| Formula | Space group | Method | Valence spin splitting [meV] | Valence spin splitting coefficient α [eV Å] | Conduction spin splitting [meV] |
|---|---|---|---|---|---|
| Ba2SrAs4 | Fdd2 | r²SCAN + SOC | 14 | 0.25 | 0.00 |